Simulation summary

We ran DFT-r2SCAN on oxygen atom at a regular site near the amorphous HfO2/amorphous In2O3 interface (3.2 Å into the amorphous HfO2 from interface 1, total charge +1, reaction: O-H → H on another O, sought towards the channel's middle) (remark: one path at one site in one model; only H's modes are counted; not checked against measurements) and found that its zero-point energy contribution to the forward reaction barrier for hydrogen (¹H) is -0.144 eV, its zero-point correction to the forward migration or reaction barrier for ²H is -0.102 eV, its zero-point correction to the reverse barrier with hydrogen is -0.128 eV, its zero-point energy correction to the reverse barrier for deuterium is -0.091 eV, its ZPE correction to ΔE_rxn with ordinary hydrogen (protium) is -0.016 eV and its ΔZPE of reaction for D is -0.011 eV.
When an N dangling bond (backed by two Si) near the interface of nitrided SiO2 on Si0.75Ge0.25(110) strained to Si (0.3 Å into the amorphous SiO2 from interface 2, total charge +1, reaction: N-H → bare N + H in a nearby bond) is calculated with DFT-r2SCAN (remark: one path at one site in one model; the atom ends bonded to another, not bare; the bonds that change differ from those named; a carrier stays in the bands, so the reacting atoms have another charge; only H's modes are counted; not checked against measurements), the zero-point energy contribution to the forward reaction barrier for hydrogen (¹H) is -0.171 eV, the zero-point correction to the forward migration or reaction barrier for ²H is -0.121 eV, the zero-point correction to the reverse barrier with hydrogen is -0.081 eV, the zero-point energy correction to the reverse barrier for deuterium is -0.057 eV, the ZPE correction to ΔE_rxn with ordinary hydrogen (protium) is -0.090 eV and the ΔZPE of reaction for D is -0.063 eV.
When an As dangling bond (backed by one Al, one Ga and one In) near the interface of Al2O3 on As-terminated In0.5Ga0.5As(001) (1.1 Å into the In0.5Ga0.5As from interface 1, the upper As-terminated (001) face of In0.5Ga0.5As against Al2O3, total charge 0, reaction: among the atoms of As• + H2O, a step that breaks O-H and forms As-H) is calculated with DFT-r2SCAN (remark: one path at one site in one model; a more direct path may be much lower; may include a change elsewhere in the stack; only H's modes are counted; not checked against measurements), the zero-point energy contribution to the forward reaction barrier for hydrogen (¹H) is -0.169 eV, the zero-point correction to the forward migration or reaction barrier for ²H is -0.120 eV, the zero-point correction to the reverse barrier with hydrogen is -0.097 eV, the zero-point energy correction to the reverse barrier for deuterium is -0.068 eV, the ZPE correction to ΔE_rxn with ordinary hydrogen (protium) is -0.073 eV and the ΔZPE of reaction for D is -0.052 eV.
When regular zinc-oxygen bond near the interface of amorphous SiO2 on amorphous InGaZnO4 (0.6 Å into the amorphous SiO2 from interface 1, total charge 0, reaction: among the atoms of Zn-O + NH3, a step that breaks In-O, In-O, Zn-O, Zn-O, Zn-O, Si-N and N-H and forms In-O, Zn-N, Zn-O, Zn-N and O-H) is calculated with DFT-r2SCAN (remark: one path at one site in one model; a more direct path may be much lower; may include a change elsewhere in the stack; only H's modes are counted; not checked against measurements), the zero-point energy contribution to the forward reaction barrier for hydrogen (¹H) is -0.068 eV, the zero-point correction to the forward migration or reaction barrier for ²H is -0.048 eV, the zero-point correction to the reverse barrier with hydrogen is -0.037 eV, the zero-point energy correction to the reverse barrier for deuterium is -0.026 eV, the ZPE correction to ΔE_rxn with ordinary hydrogen (protium) is -0.031 eV and the ΔZPE of reaction for D is -0.022 eV.
We ran DFT-r2SCAN on regular gallium-oxygen bond near the interface of amorphous Al2O3 on amorphous In3GaZn2O8 (0.4 Å into the amorphous Al2O3 from interface 1, total charge 0, reaction: Ga-O + H2O → Ga-OH + H-O) (remark: one path at one site in one model; may include a change elsewhere in the stack; the products have a lower arrangement; only H's modes are counted, with one too many at the saddle; not checked against measurements) and found that its zero-point energy contribution to the forward reaction barrier for hydrogen (¹H) is -0.105 eV, its zero-point correction to the forward migration or reaction barrier for ²H is -0.074 eV, its zero-point correction to the reverse barrier with hydrogen is -0.066 eV, its zero-point energy correction to the reverse barrier for deuterium is -0.047 eV, its ZPE correction to ΔE_rxn with ordinary hydrogen (protium) is -0.039 eV and its ΔZPE of reaction for D is -0.027 eV.
When vacant O site near the boundary between non-crystalline HfO2 and non-crystalline InGaZnO4 (0.1 Å into the amorphous InGaZnO4 from interface 2, total charge +1, reaction: H in the O vacancy → the vacancy + H on a nearby anion) is calculated with DFT-r2SCAN (remark: one path at one site in one model; an end point may not be fully relaxed; the products have a lower arrangement; only H's modes are counted; not checked against measurements), the zero-point energy contribution to the forward reaction barrier for hydrogen (¹H) is -0.050 eV, the zero-point correction to the forward migration or reaction barrier for ²H is -0.035 eV, the zero-point correction to the reverse barrier with hydrogen is -0.182 eV, the zero-point energy correction to the reverse barrier for deuterium is -0.129 eV, the ZPE correction to ΔE_rxn with ordinary hydrogen (protium) is 0.133 eV and the ΔZPE of reaction for D is 0.094 eV.
We ran DFT-r2SCAN on an N vacancy close to the Si3N4/GaN interface for the two polar orientations of GaN (5.1 Å into the amorphous Si3N4 from interface 1, the Ga face, (0001), of GaN against Si3N4, total charge +2, reaction: H in the N vacancy → the vacancy + H on a nearby anion) (remark: one path at one site in one model; may include a change elsewhere in the stack; only H's modes are counted; not checked against measurements) and found that its zero-point energy contribution to the forward reaction barrier for hydrogen (¹H) is -0.082 eV, its zero-point correction to the forward migration or reaction barrier for ²H is -0.058 eV, its zero-point correction to the reverse barrier with hydrogen is -0.166 eV, its zero-point energy correction to the reverse barrier for deuterium is -0.117 eV, its ZPE correction to ΔE_rxn with ordinary hydrogen (protium) is 0.084 eV and its ΔZPE of reaction for D is 0.059 eV.
When a regular Al-Sn bond near the interface of amorphous Al2O3 on SnO(001) (0.7 Å into the SnO from interface 1, total charge 0, reaction: Al-Sn + H2O → Al-OH + H-Sn) is calculated with r²SCAN+rVV10 (remark: one path at one site in one model; an end point may not be fully relaxed; the reactants have a lower arrangement; only H's modes are counted; not checked against measurements), the zero-point energy contribution to the forward reaction barrier for hydrogen (¹H) is -0.168 eV, the zero-point correction to the forward migration or reaction barrier for ²H is -0.119 eV, the zero-point correction to the reverse barrier with hydrogen is -0.067 eV, the zero-point energy correction to the reverse barrier for deuterium is -0.047 eV, the ZPE correction to ΔE_rxn with ordinary hydrogen (protium) is -0.101 eV and the ΔZPE of reaction for D is -0.072 eV.
We ran DFT-r2SCAN on an O vacancy near the interface of amorphous Al2O3 on amorphous InGaZn4O7 (1.3 Å into the amorphous Al2O3 from interface 2, total charge +1, reaction: H in the O vacancy → the vacancy + H on a nearby anion) (remark: one path at one site in one model; the products have a lower arrangement; only H's modes are counted; not checked against measurements) and found that its zero-point energy contribution to the forward reaction barrier for hydrogen (¹H) is -0.080 eV, its zero-point correction to the forward migration or reaction barrier for ²H is -0.056 eV, its zero-point correction to the reverse barrier with hydrogen is -0.158 eV, its zero-point energy correction to the reverse barrier for deuterium is -0.112 eV, its ZPE correction to ΔE_rxn with ordinary hydrogen (protium) is 0.078 eV and its ΔZPE of reaction for D is 0.055 eV.
We ran DFT-r2SCAN on Si dangling bond with mixed Ge/O/Si backbonding near the interface of a HfO2/SiO2 stack on Si0.75Ge0.25(001) pseudomorphic to Si (0.6 Å into the Si0.75Ge0.25 from interface 1, the upper (001) face of Si0.75Ge0.25 against SiO2, total charge -1, reaction: Si-H + H in a bond of the channel → bare Si + H2) (remark: one path at one site in one model; the bonds that change differ from those named; an end point may not be fully relaxed; more than one step, with one saddle converged; the path dips below its end; only H's modes are counted, with one too many at the saddle; the same calculation in HSE06 missed its lab check) and found that its zero-point energy contribution to the forward reaction barrier for hydrogen (¹H) is -0.057 eV, its zero-point correction to the forward migration or reaction barrier for ²H is -0.040 eV, its zero-point correction to the reverse barrier with hydrogen is -0.009 eV, its zero-point energy correction to the reverse barrier for deuterium is -0.006 eV, its ZPE correction to ΔE_rxn with ordinary hydrogen (protium) is -0.048 eV and its ΔZPE of reaction for D is -0.034 eV.
When a near-interface Si dangling bond with two O and one Si back-bonds at SiO2 on Si(110) (1.4 Å into the amorphous SiO2 from interface 1, total charge 0, reaction: Si• + H2 → Si-H + H) is calculated with DFT-r2SCAN (remark: one path at one site in one model; the released atom ends up bonded, not free; only H's modes are counted; the same calculation in HSE06 missed its lab check), the zero-point energy contribution to the forward reaction barrier for hydrogen (¹H) is -0.108 eV, the zero-point correction to the forward migration or reaction barrier for ²H is -0.077 eV, the zero-point correction to the reverse barrier with hydrogen is -0.117 eV, the zero-point energy correction to the reverse barrier for deuterium is -0.083 eV, the ZPE correction to ΔE_rxn with ordinary hydrogen (protium) is 0.009 eV and the ΔZPE of reaction for D is 0.006 eV.
When an N DB with two Ga back bonds and one Al back bond near the Si3N4/Al0.25Ga0.75N interfaces on the polar faces (0.8 Å into the Al0.25Ga0.75N from interface 2, the N face, (000-1), of Al0.25Ga0.75N against Si3N4, total charge 0, reaction: N• + H2 → N-H + H) is calculated with DFT-r2SCAN (remark: one path at one site in one model; the released atom ends up bonded, not free; more than one step, with one saddle converged; only H's modes are counted; not checked against measurements), the zero-point energy contribution to the forward reaction barrier for hydrogen (¹H) is -0.046 eV, the zero-point correction to the forward migration or reaction barrier for ²H is -0.033 eV, the zero-point correction to the reverse barrier with hydrogen is -0.204 eV, the zero-point energy correction to the reverse barrier for deuterium is -0.144 eV, the ZPE correction to ΔE_rxn with ordinary hydrogen (protium) is 0.157 eV and the ΔZPE of reaction for D is 0.111 eV.
We ran DFT-r2SCAN on a Si dangling bond (backed by three O) near the interface of SiO2 on the polar faces of 4H-SiC (4.6 Å into the amorphous SiO2 from interface 1, the Si face, (0001), of 4H-SiC against SiO2, total charge 0, reaction: Si-H + H2O → Si-OH + H2) (remark: one path at one site in one model; only H's modes are counted; not checked against measurements) and found that its zero-point energy contribution to the forward reaction barrier for hydrogen (¹H) is -0.155 eV, its zero-point correction to the forward migration or reaction barrier for ²H is -0.110 eV, its zero-point correction to the reverse barrier with hydrogen is 0.056 eV, its zero-point energy correction to the reverse barrier for deuterium is 0.040 eV, its ZPE correction to ΔE_rxn with ordinary hydrogen (protium) is -0.211 eV and its ΔZPE of reaction for D is -0.149 eV.
We ran DFT-r2SCAN on Si dangling-bond defect of the N_2O≡Si type near the interface of Si2N2O on Si(001) (3.5 Å into the amorphous Si2N2O from interface 1, total charge 0, reaction: Si-H + HF → Si-F + H2) (remark: one path at one site in one model; the products have a lower arrangement; only H's modes are counted; not checked against measurements) and found that its zero-point energy contribution to the forward reaction barrier for hydrogen (¹H) is -0.139 eV, its zero-point correction to the forward migration or reaction barrier for ²H is -0.098 eV, its zero-point correction to the reverse barrier with hydrogen is -0.043 eV, its zero-point energy correction to the reverse barrier for deuterium is -0.030 eV, its ZPE correction to ΔE_rxn with ordinary hydrogen (protium) is -0.096 eV and its ΔZPE of reaction for D is -0.068 eV.
We ran DFT-r2SCAN on regular gallium-oxygen bond near the interface of amorphous HfO2 on amorphous InGa3Zn2O8 (2.2 Å into the amorphous InGa3Zn2O8 from interface 1, total charge 0, reaction: Ga-O + H2 → Ga-H + H-O) (remark: one path at one site in one model; the bonds that change differ from those named; only H's modes are counted; not checked against measurements) and found that its zero-point energy contribution to the forward reaction barrier for hydrogen (¹H) is -0.038 eV, its zero-point correction to the forward migration or reaction barrier for ²H is -0.027 eV, its zero-point correction to the reverse barrier with hydrogen is -0.156 eV, its zero-point energy correction to the reverse barrier for deuterium is -0.110 eV, its ZPE correction to ΔE_rxn with ordinary hydrogen (protium) is 0.118 eV and its ΔZPE of reaction for D is 0.084 eV.
When vacant O site near the boundary between non-crystalline ZrO2 and non-crystalline Al2O3 (0.1 Å into the amorphous Al2O3 from interface 1, total charge 0, reaction: the O vacancy + H2 → 2 H on its cations) is calculated with DFT-r2SCAN (remark: one path at one site in one model; the start was held apart, and is no minimum; the H2 is bound to the site; a doubtful saddle; no saddle lies above both ends; only H's modes are counted; not checked against measurements), the zero-point energy contribution to the forward reaction barrier for hydrogen (¹H) is 0.000 eV, the zero-point correction to the forward migration or reaction barrier for ²H is 0.000 eV, the zero-point correction to the reverse barrier with hydrogen is 0.068 eV, the zero-point energy correction to the reverse barrier for deuterium is 0.048 eV, the ZPE correction to ΔE_rxn with ordinary hydrogen (protium) is -0.068 eV and the ΔZPE of reaction for D is -0.048 eV.
We ran DFT-r2SCAN on oxygen atom at a regular site near the amorphous Al2O3/amorphous InGa3Zn2O8 interface (0.7 Å into the amorphous Al2O3 from interface 1, total charge +1, reaction: O-H → H on another O, sought towards the channel's middle) (remark: one path at one site in one model; the reactants have a lower arrangement; only H's modes are counted; not checked against measurements) and found that its zero-point energy contribution to the forward reaction barrier for hydrogen (¹H) is -0.150 eV, its zero-point correction to the forward migration or reaction barrier for ²H is -0.106 eV, its zero-point correction to the reverse barrier with hydrogen is -0.139 eV, its zero-point energy correction to the reverse barrier for deuterium is -0.098 eV, its ZPE correction to ΔE_rxn with ordinary hydrogen (protium) is -0.010 eV and its ΔZPE of reaction for D is -0.007 eV.
When a Ga dangling bond with two As and one O back-bond near the Al2O3/Ga-terminated GaAs(001) interface (0.5 Å into the GaAs from interface 2, the lower cation-terminated (001) face of GaAs against Al2O3, total charge +1, reaction: Ga-H + H in a bond of the channel → bare Ga + H2) is calculated with DFT-r2SCAN (remark: one path at one site in one model; the bonds that change differ from those named; the reactants have a lower arrangement; only H's modes are counted; not checked against measurements), the zero-point energy contribution to the forward reaction barrier for hydrogen (¹H) is -0.071 eV, the zero-point correction to the forward migration or reaction barrier for ²H is -0.050 eV, the zero-point correction to the reverse barrier with hydrogen is -0.065 eV, the zero-point energy correction to the reverse barrier for deuterium is -0.046 eV, the ZPE correction to ΔE_rxn with ordinary hydrogen (protium) is -0.006 eV and the ΔZPE of reaction for D is -0.004 eV.